Simulation summary

We ran PBEsol on r2SCAN geometries on Ir migration by the interstitial mechanism in Nb (Im-3m) (remark: the same calculation in r2SCAN missed its lab check) and found that its highest transition-state energy, with the substitutional dopant as the zero of energy is 4.14 eV. When Be migration by the interstitial mechanism in Zr (P63/mmc) is calculated with r²SCAN (remark: this method missed its lab check), the highest transition-state energy, with the substitutional dopant as the zero of energy is 1.30 eV.